{"formula": "amorphous In-Zn oxide (In:Zn = 1:3)", "case": "Zn atom (neighbours O at 1.96, 1.99 and 2.04 Å; H at 1.67 Å; nearest metal Zn at 2.83 Å; 1.67 Å from the defect) at an O vacancy holding two H (charge 0; as two H on metals; the missing O was bonded to 4 Zn; nearest metals Zn at 1.7 Å, Zn at 2.0 Å, Zn at 2.5 Å, Zn at 3.1 Å and Zn at 3.4 Å)", "xc": "r²SCAN ΔSCF", "remark": "not checked against measurements; a learned potential made the glass; includes a lasting rearrangement of the glass", "zinc 2p core-level binding energy minus its mean value in the film without defects [eV]": 0.46}
{"formula": "amorphous In-Zn oxide (In:Zn = 1:5)", "case": "Zn atom (neighbours O at 1.95, 1.95, 1.98 and 2.17 Å; nearest metal Zn at 2.86 Å; 2.96 Å from the defect) at interstitial H (charge +1; as a hydroxyl; nearest metals Zn at 2.4 Å, Zn at 2.5 Å, Zn at 2.5 Å, Zn at 2.6 Å and In at 2.7 Å)", "xc": "LAK ΔSCF on r²SCAN geometries", "remark": "not checked against measurements; a learned potential made the glass; without the cell's charged background, about 0.2 eV higher per unit of positive charge", "zinc 2p core-level binding energy minus its mean value in the film without defects [eV]": -0.08}
{"formula": "amorphous InGaZnO₄ quenched at 3 K/ps", "case": "Zn atom (neighbours O at 1.99, 2.00 and 2.13 Å; H at 1.65 Å; nearest metal Zn at 2.64 Å; 1.65 Å from the defect) at an O vacancy holding one H (charge -1; as H on metal; the missing O was bonded to 2 Ga and 2 Zn; nearest metals Ga at 1.6 Å, Zn at 1.7 Å, Zn at 2.0 Å, Ga at 2.5 Å and Zn at 3.4 Å)", "xc": "HSE06 ΔSCF on r²SCAN geometries", "remark": "not checked against measurements; a learned potential made the glass; it may ionize in a larger cell; metals trap two of the electrons, and in HSE06 such forms are almost never as stable as charge +1; without the cell's charged background, about 0.2 eV higher per unit of positive charge", "zinc 2p core-level binding energy minus its mean value in the film without defects [eV]": -0.22}
{"formula": "a-InGaZnO (In:Ga:Zn = 2:1:3)", "case": "Zn atom (neighbours O at 1.97, 2.02 and 2.04 Å; H at 1.70 Å; nearest metal Zn at 2.99 Å; 1.7 Å from the defect) at two interstitial H from a split H2 (charge 0; as one H on metal and a hydroxyl; the metals nearest to either H are Zn at 1.7 Å, Zn at 1.8 Å, Zn at 2.2 Å, In at 2.6 Å and In at 2.8 Å)", "xc": "HSE06 ΔSCF on r²SCAN geometries", "remark": "not checked against measurements; a learned potential made the glass", "zinc 2p core-level binding energy minus its mean value in the film without defects [eV]": 0.15}
{"formula": "a-Ga-Zn-O (cation ratio Ga:Zn = 1:1)", "case": "Zn atom (neighbours O at 1.91, 2.00 and 2.05 Å; H at 1.62 Å; nearest metal Zn at 2.82 Å; 1.62 Å from the defect) at an O vacancy holding two H (charge 0; as two H on metals; the missing O was bonded to 2 Ga and 1 Zn; nearest metals Ga at 1.7 Å, Ga at 2.0 Å, Zn at 2.4 Å, Zn at 3.0 Å and Zn at 3.3 Å)", "xc": "HSE06 ΔSCF on r²SCAN geometries", "remark": "not checked against measurements; a learned potential made the glass", "zinc 2p core-level binding energy minus its mean value in the film without defects [eV]": 0.16}
{"formula": "a-Ga-Zn-O (cation ratio Ga:Zn = 1:2)", "case": "Zn atom (neighbours O at 1.96, 2.01 and 2.05 Å; H at 1.70 Å; nearest metal Zn at 2.90 Å; 1.7 Å from the defect) at an O vacancy holding two H (charge 0; as two H on metals; the missing O was bonded to 4 Zn; nearest metals Zn at 1.6 Å, Zn at 1.8 Å, Zn at 2.3 Å, Zn at 2.6 Å and Zn at 3.4 Å)", "xc": "HSE06 ΔSCF on r²SCAN geometries", "remark": "not checked against measurements; a learned potential made the glass", "zinc 2p core-level binding energy minus its mean value in the film without defects [eV]": 0.38}
{"formula": "a-Ga-Zn-O (cation ratio Ga:Zn = 1:5)", "case": "Zn atom (neighbours O at 1.89, 1.94 and 2.07 Å; H at 1.66 Å; nearest metal Zn at 2.73 Å; 1.66 Å from the defect) at an O vacancy holding one H (charge +1; as H on metal; the missing O was bonded to 4 Zn; nearest metals Zn at 1.9 Å, Zn at 2.0 Å, Zn at 2.0 Å, Zn at 2.4 Å and Zn at 3.1 Å)", "xc": "HSE06 ΔSCF on r²SCAN geometries", "remark": "not checked against measurements; a learned potential made the glass; without the cell's charged background, about 0.2 eV higher per unit of positive charge", "zinc 2p core-level binding energy minus its mean value in the film without defects [eV]": 0.37}
{"formula": "a-In-Zn-O (cation ratio In:Zn = 1:1)", "case": "Zn atom (neighbours O at 1.93, 1.97 and 2.00 Å; H at 1.68 Å; nearest metal Zn at 2.77 Å; 1.68 Å from the defect) at an O vacancy holding one H (charge +1; as H on metal; the missing O was bonded to 1 In and 2 Zn; nearest metals Zn at 1.7 Å, Zn at 1.9 Å, In at 2.2 Å, Zn at 3.3 Å and Zn at 3.5 Å)", "xc": "r²SCAN ΔSCF", "remark": "not checked against measurements; a learned potential made the glass; without the cell's charged background, about 0.2 eV higher per unit of positive charge", "zinc 2p core-level binding energy minus its mean value in the film without defects [eV]": 1.01}
{"formula": "bixbyite In2O3", "sg": "Ia-3", "case": "Ti on In's site next to Zn on In's site, charge 0, on the In site with 6 O at 2.18 Å and the In site with 6 O at 2.13 to 2.23 Å, atom: Zn with 5 O at 2.01 to 2.50 Å, part of the defect", "xc": "r²SCAN ΔSCF", "remark": "such values missed their lab check, which had only other elements", "Zn 2p XPS chemical shift vs. Zn on the In site (q = -1) [eV]": 0.66, "initial-state Zn 2p binding-energy shift with respect to the Zn_In defect with charge -1 [eV]": 0.78, "core-hole screening contribution to the Zn 2p binding-energy shift with respect to substitutional Zn_In with charge -1 [eV]": -0.12}
{"formula": "sphalerite (ZnS)", "case": "vacancy–Na defect pair (V_S–Na_Zn), charge -1, atom: Zn with 3 S at 2.36 to 2.45 Å, 2 Zn at 3.00 Å and 1 Na at 3.15 Å, 1.9 Å from the defect", "xc": "PBEsol ΔSCF on r²SCAN geometries", "remark": "such values missed their lab check, which had only other elements", "ΔBE(Zn 2p) vs. defect-free bulk [eV]": -0.27}
{"formula": "cubic ZnSe", "case": "N–In defect pair (N_Se–In_Zn), charge 0, atom: Zn with 1 N at 1.99 Å and 3 Se at 2.51 to 2.54 Å, 2.0 Å from the defect", "xc": "PBEsol ΔSCF on r²SCAN geometries", "remark": "such values missed their lab check, which had only other elements", "ΔBE(Zn 2p) vs. defect-free bulk [eV]": -0.24}
{"formula": "a-In-Zn-O (cation ratio In:Zn = 1:2)", "case": "Zn atom (neighbours O at 1.90, 1.91 and 1.96 Å; H at 1.71 Å; nearest metal Zn at 2.88 Å; 1.71 Å from the defect) at an O vacancy holding one H (charge -1; as H on metal; the missing O was bonded to 3 In and 2 Zn; nearest metals In at 1.8 Å, Zn at 2.1 Å, In at 2.3 Å, In at 2.8 Å and Zn at 2.9 Å)", "xc": "HSE06 ΔSCF on r²SCAN geometries", "remark": "not checked against measurements; a learned potential made the glass; it may ionize in a larger cell; metals trap two of the electrons, and in HSE06 such forms are almost never as stable as charge +1; without the cell's charged background, about 0.2 eV higher per unit of positive charge", "zinc 2p core-level binding energy minus its mean value in the film without defects [eV]": 0.27}
{"formula": "bilayer of a-HfO₂ on top of a-InGaZnO₄", "case": "Zn atom (bonded to 4 O at 1.92 to 2.07 Å; 3.6 Å from the defect's centre; 1.2 Å into the amorphous HfO2 from the interface) at an O vacancy (charge +2; 2.4 Å into the amorphous InGaZnO4 from the interface) in a stack", "xc": "PBEsol ΔSCF on HSE06 geometries", "remark": "atoms' shifts narrowly missed their lab check; one small model of the interface; includes a wider rearrangement of the stack; atoms move off their sites", "ΔEB(Zn 2p) relative to the same atom in the defect-free system [eV]": 0.39, "Zn 2p ΔBE, initial-state part (with defect minus without, same atom) [eV]": 0.46, "final-state contribution to the Zn 2p core-level shift relative to the same atom without the defect [eV]": -0.07}
{"formula": "a-InGaZnO (In:Ga:Zn = 1:2:1)", "case": "Zn atom (neighbours O at 1.99, 1.99, 2.01 and 2.08 Å; nearest metal Ga at 2.80 Å; 2.92 Å from the defect) at interstitial H (charge +1; as a hydroxyl; nearest metals Ga at 2.5 Å, Ga at 2.5 Å, Zn at 2.9 Å, In at 3.0 Å and In at 4.0 Å)", "xc": "r²SCAN ΔSCF", "remark": "not checked against measurements; a learned potential made the glass; includes a lasting rearrangement of the glass; without the cell's charged background, about 0.2 eV higher per unit of positive charge", "zinc 2p core-level binding energy minus its mean value in the film without defects [eV]": 0.30}
{"formula": "a-InGaZnO (In:Ga:Zn = 1:1:2)", "case": "Zn atom (neighbours O at 2.00, 2.07, 2.15 and 2.34 Å; H at 1.64 Å; nearest metal In at 3.02 Å; 1.64 Å from the defect) at an O vacancy holding one H (charge -1; as H on metal; the missing O was bonded to 1 In and 3 Zn; nearest metals Zn at 1.7 Å, In at 1.8 Å, Zn at 2.2 Å, Zn at 2.5 Å and Zn at 3.5 Å)", "xc": "HSE06 ΔSCF on r²SCAN geometries", "remark": "not checked against measurements; a learned potential made the glass; it may ionize in a larger cell; metals trap two of the electrons, and in HSE06 such forms are almost never as stable as charge +1; without the cell's charged background, about 0.2 eV higher per unit of positive charge", "zinc 2p core-level binding energy minus its mean value in the film without defects [eV]": 0.00}
{"formula": "a-InGaZnO (In:Ga:Zn = 1:3:6)", "case": "Zn atom (neighbours O at 1.90, 1.92, 1.99 and 2.08 Å; nearest metal Zn at 2.83 Å), defect-free, melt-quenched sample 5", "xc": "HSE06 ΔSCF on r²SCAN geometries", "remark": "not checked against measurements; a learned potential made the glass", "zinc 2p core-level binding energy minus its mean value in the film without defects [eV]": -0.05}